crystal; space group; functional; remark; magnetic moment per atom [μB/atom]
Ruddlesden-Popper Sr₂MnO₄; -; DFT (PBE); -; 0.00
NdYOs₃Si₃; P4/nmm, no. 129; r2SCAN meta-GGA; 4f moments left out; 0.00